{"compound": "bare Co(0001)", "system": "ordered monolayer of the phosphonic acid C18H39O3P (R-PO(OH)2 → RPO3* + H2, R = octadecyl), 3.81 molecules per nm², 1 per cell", "method": "BEEF-vdW on rev-vdW-DF2 geometries", "remark": "this kind of calculation missed its lab check; such changes were mostly too negative", "ΔΦ [eV]": -0.58}
{"compound": "zero-bias MIM junction of FE ZrO2(001) (Pca2_1) with W(110) on both sides", "system": "8 cation planes thick, bcc W strained to fit the film, abrupt single-domain model, polarization counted from cubic fluorite, with 1 O removed for each outermost cation at its top interface, polarized toward the top interface", "method": "RPBE on r2SCAN+rVV10 geometries", "remark": "the same calculation in HSE06 missed its lab check", "electron Schottky barrier height with polarization pointing away from the interface [eV]": 1.21, "n-type SBH (polarization into the interface) [eV]": 0.42, "p-type Schottky barrier with polarisation pointing away from the interface [eV]": 2.75, "hole barrier height for polarization directed toward the interface [eV]": 3.54}
{"compound": "a-InZnO (In:Zn = 1:5)", "system": "Zn atom (neighbours O at 1.96, 1.96, 2.02 and 2.04 Å; nearest metal Zn at 3.10 Å; 2.66 Å from the defect) at interstitial H (charge +1; as a hydroxyl; nearest metals Zn at 2.4 Å, Zn at 2.4 Å, Zn at 2.5 Å, Zn at 2.6 Å and Zn at 2.7 Å)", "method": "LAK ΔSCF on r2SCAN geometries", "remark": "not checked against measurements; a learned potential made the glass; includes a lasting rearrangement of the glass; without the cell's charged background, about 0.2 eV higher per unit of positive charge", "Zn 2p core-level binding energy shift relative to the Zn average in the defect-free film [eV]": -0.37}
{"compound": "aqueous cleavage of the Si-O bond of SiF-O at a bridgehead of the cage Si(OSiH2O)3SiH (a cluster model of SiO2) by HF2⁻", "system": "3 extra explicit H2O, [etchant] = 1 M, associative alternative to the lowest pathway found", "method": "LC-ωPBE-D3(BJ)/SMD//B3LYP-D4", "remark": "this method missed its lab check", "largest free energy barrier at 25 °C measured from the reactants or any preceding minimum [kJ/mol]": 51.7}
{"compound": "non-crystalline In–Ga–Zn oxide with [In]:[Ga]:[Zn] = 1:1:4", "system": "O atom (neighbours Ga at 1.94 Å (which has 4 O), Ga at 1.97 Å (4 O), Zn at 2.05 Å (4 O), In at 2.28 Å (6 O); 3.81 Å from the defect) at an O vacancy with one H 3.6 Å away (charge -1; as H on metal; the missing O was bonded to 2 In and 2 Zn; the metals nearest to the vacant site are In at 1.8 Å, In at 2.1 Å, Zn at 2.3 Å, Zn at 2.4 Å and In at 3.5 Å)", "method": "LAK on r2SCAN geometries", "remark": "such values missed their lab check; a learned potential made the glass; it may ionize in a larger cell; metals trap two of the electrons, and in HSE06 such forms are almost never as stable as charge +1", "electric quadrupole coupling constant C_Q of the O-17 nucleus [MHz]": -2.74, "electric-field-gradient (EFG) asymmetry η": 0.41}
{"compound": "non-crystalline In–Ga–Zn oxide with [In]:[Ga]:[Zn] = 1:4:1", "system": "Ga atom (bonded to 4 O; 3.60 Å from the defect) at interstitial H (charge -1; as a hydroxyl; nearest metals Ga at 2.2 Å, Ga at 2.7 Å, Ga at 2.7 Å, Ga at 2.8 Å and In at 3.0 Å)", "method": "r2SCAN", "remark": "not checked against measurements; a learned potential made the glass; metals trap two of the electrons, and in HSE06 such forms are almost never as stable as charge +1; includes a lasting rearrangement of the glass; without the cell's charged background, about 0.2 eV higher per unit of positive charge; with the core hole its sign may differ", "initial-state Ga 1s core-level shift (CLS) from the mean Ga binding energy in the defect-free film [eV]": -0.44, "initial-state chemical shift of the Ga 1s XPS binding energy from the same atom's defect-free value [eV]": 0.01}
{"compound": "monoclinic HfO2", "system": "Ti_Hf–N_O center, charge +2, spin 1/2, on the O site with 3 Hf at a mean 2.08 Å, about C1 symmetry, nucleus: Hf with 7 O at 2.06 to 2.26 Å, 3.1 Å from the atom with the most spin", "method": "HSE06", "remark": "hardly checked against measurements for such a metal; the isotropic part lacks core polarization", "smallest-magnitude principal value of the ¹⁷⁷Hf hyperfine tensor [MHz]": 17.0, "¹⁷⁷Hf principal hyperfine coupling constant (middle by magnitude) [MHz]": 17.2, "¹⁷⁷Hf principal hyperfine coupling constant (largest in magnitude) [MHz]": 22.2}
{"compound": "Mo(110), with half a layer of O in threefold hollows (2×1)", "system": "one impact of a neutral 50 eV Ar atom, incident at 75° from the normal, on a line that passes 1.74 Å from O 1.1 Å above the top and 1.92 Å from O 1.1 Å above the top, slab at 0 K, depths below the host's highest atom, negative above it", "method": "r2SCAN molecular dynamics", "remark": "one trajectory, not a mean", "nearest-neighbor distance d_NN of the projectile at 26 fs [angstrom]": 3.15, "nearest-neighbor distance d_NN of the projectile at 30.2 fs [angstrom]": 3.12, "nearest-neighbor distance d_NN of the projectile at 55.9 fs [angstrom]": 2.70, "nearest-neighbor distance d_NN of the projectile at 75.1 fs [angstrom]": 1.66, "nearest-neighbor distance d_NN of the projectile at 97 fs [angstrom]": 3.51, "nearest-neighbor distance d_NN of the projectile at 125.5 fs [angstrom]": 3.56}
{"compound": "TiN(001)/a-ZrO2/TiN(001) stack with 5.2 extra O atoms per nm²", "system": "Ti atom (bonded to 5 N at 1.92 to 2.14 Å; 2.2 Å from the defect's centre; 0.3 Å into the electrode from the electrode's outer plane) at an O vacancy (1.9 Å into the amorphous ZrO2 from the electrode's outer plane) in a stack", "method": "r2SCAN", "remark": "one small model of the interface; a lower structure may be missing", "ground-state Bader charge of Ti [e]": 1.86}
{"compound": "the reaction Ni(CH3CH(CH3)NC(CH3)NC(CH3)CH3)* → Ni* + CH3CH(CH3)NC(CH3)NC(CH3)CH3* on Al-terminated NiAl(100)", "method": "optB88-vdW//rev-vdW-DF2", "remark": "this method puts whole depositions too far uphill", "Δ_rE for separately adsorbed species [eV]": -0.32}
{"compound": "gaseous BMe2(SiMe3)", "system": "name: dimethyl(trimethylsilyl)borane", "method": "binary-encounter-Bethe (BEB) theory on Hartree-Fock orbitals with an ωB97M-V threshold", "remark": "not checked against measurements", "electron-impact total ionization cross section (TICS) at 10 eV [Å²]": 0.224, "electron-impact total ionization cross section (TICS) at 12 eV [Å²]": 0.732, "electron-impact total ionization cross section (TICS) at 15 eV [Å²]": 2.28, "electron-impact total ionization cross section (TICS) at 20 eV [Å²]": 7.12, "electron-impact total ionization cross section (TICS) at 30 eV [Å²]": 13.8, "electron-impact total ionization cross section (TICS) at 50 eV [Å²]": 19.1}
{"compound": "polar o-Hf0.5Zr0.5O2 with 18.8% of the cations replaced by Tb and 4.69% of the O sites left vacant as compensation", "system": "zero pressure, one Hf13Zr13Tb6O61 SQS", "method": "PBEsol", "remark": "not checked against measurements; the polar phase is strongly distorted; a more distorted form of the stress-free polar phase is lower", "mean electronic dielectric constant": 5.09}
{"compound": "reaction Rh(cod)(Cp)* + O* → Rh(cyclo[CH2CH2CHCHCH2CHCHCH])(Cp)* + OH* on Rh(211) precovered with 7.9 O per nm²", "system": "1.78 nm² cell, cod: 1,5-cyclooctadiene", "method": "optB88-vdW//rev-vdW-DF2", "remark": "the same calculation in rev-vdW-DF2 missed its lab check on clean surfaces' barriers; the surface itself rearranges; the layer rearranges into a higher form than its reference, and a lower one may exist; an adsorbate's ring lies on the surface, and has nearly left its metal; the barrier may be too high, as the path starts above the reactants' lowest state", "E_TS − E_IS, with the reactants adsorbed separately as the initial state [eV]": 0.93}
{"compound": "a-InZnO (In:Zn = 1:3)", "system": "O atom (bonded to 2 In and 2 Zn at 1.96 to 2.21 Å), defect-free, melt-quenched sample 5", "method": "r2SCAN", "remark": "such values missed their lab check; a learned potential made the glass", "electric quadrupole coupling constant C_Q of the O-17 nucleus [MHz]": -2.11, "electric-field-gradient (EFG) asymmetry η": 0.57}
{"compound": "initially bare WO3(001) (monoclinic phase), 3.7 O/nm² exchanged, 2 F in for every O out", "system": "reaction O(surface) + F2(g) → 2 F(surface) + 1/2 O2(g), surface unit cell of 1.08 nm²", "method": "HSE06//r2SCAN+rVV10", "remark": "not checked against measurements; a rebuilt layer, which a real surface needn't reach", "ΔE_r averaged over coverage from 0 to this value [eV]": -3.74}
{"compound": "adsorbate-free Pt(111)", "system": "C atom (bonded to H and 2 C, and to Pt of the surface; one of 3 alike) of intact adsorbed pyridine, at a coverage of 0.94/nm²", "method": "r2SCAN ΔSCF on r2SCAN+rVV10 geometries", "remark": "its lab check passed, but had no case like this", "binding energy of the C 1s photoemission line (zero at the Fermi level, calibrated using one measured line) [eV]": 284.33}
{"compound": "amorphous Ga-Zn oxide (Ga:Zn = 5:1)", "system": "O atom (bonded to 2 Ga and 1 Zn at 1.84 to 1.93 Å), defect-free, quenched sample 4", "method": "HSE06 on r2SCAN geometries", "remark": "such values missed their lab check; a learned potential made the glass", "electric quadrupole coupling constant C_Q of the O-17 nucleus [MHz]": 5.35}
{"compound": "Bi_3 cluster on uncovered β-Si3N4(0001)", "system": "non-reacted adsorption configuration", "method": "r2SCAN+rVV10", "remark": "this method missed its lab check; the surface is metastable, as it has a lower form", "energy of the heaped or upright form relative to the flat-lying form [eV]": 2.75}
{"compound": "diamond-cubic Ge", "system": "In_Ge–Ga_Ge center, spin magnetic moments of 1 and 0 μB in charge states -1 and -2, respectively", "method": "HSE06", "remark": "the pair isn't bound at some charges; such barriers missed their lab check, and real ones can be far lower", "classical e⁻ capture barrier (CCD curve crossing, q_initial = -1) [eV]": 0.06}
{"compound": "a-InZnO (In:Zn = 2:1)", "system": "O atom (bonded to 4 In at 2.12 to 2.26 Å), defect-free, melt-quenched sample 7", "method": "r2SCAN", "remark": "such values missed their lab check; a learned potential made the glass", "electric quadrupole coupling constant C_Q of the O-17 nucleus [MHz]": -0.74, "electric-field-gradient (EFG) asymmetry η": 0.71}
{"compound": "a-InZnO (In:Zn = 5:1)", "system": "O atom (neighbours Zn at 2.11 Å (which has 5 O), In at 2.14 Å (6 O), In at 2.16 Å (5 O), In at 2.23 Å (6 O)), defect-free quenched configuration #6, spectral broadening 1 eV, measured ZnO peak used as the energy calibration standard", "method": "LAK with a full core hole on r2SCAN geometries", "remark": "not checked against measurements; a learned potential made the glass", "O K-edge XANES peak height (absolute cross section, peak 1 of 2) [Mb]": 1.20, "O K-edge XANES peak height (absolute cross section, 2nd of 2 peaks) [Mb]": 0.68}
{"compound": "NF3 on Si0.5Ge0.5(100) whose Si–Ge dimers carry OH on Si and H on Ge, alternating sides along the row", "system": "molecular adsorbate, areal density 0.82 nm⁻²", "method": "r2SCAN+rVV10", "remark": "one random arrangement of the alloy; at best metastable, as a reacted form is lower in r2SCAN+rVV10", "closest H···F hydrogen-bonding contact, surface O-H as donor [angstrom]": 2.16, "largest change in fluorine-nitrogen bond length on adsorption [angstrom]": 0.029}
{"compound": "interfacial diffusion of S at the Cu(111)/α-Al2O3(0001) coincidence interface with Al termination", "system": "commensurate 13:4 interface supercell, rotated 13.9°, Al2O3 strained -4.2%/-4.2%", "method": "RPBE", "remark": "the same calculation in r2SCAN missed its lab check; an idealized interface; metastable, as the host can rebuild around the defect; the cell's two interfaces act on each other across the thin layer", "minimum activation energy over directions, referenced to bulk diffusion [eV]": -0.04, "Q_gb,min − Q_bulk + E_seg [eV]": -1.41}
{"compound": "non-crystalline In–Ga–Zn oxide with [In]:[Ga]:[Zn] = 2:1:2", "system": "In atom (bonded to 6 O at 2.14 to 2.21 Å), defect-free, melt-quenched sample 6", "method": "r2SCAN", "remark": "such values missed their lab check, which had only other elements; a learned potential made the glass", "¹¹⁵In quadrupolar coupling constant C_Q [MHz]": -104, "electric-field-gradient (EFG) asymmetry η": 0.29}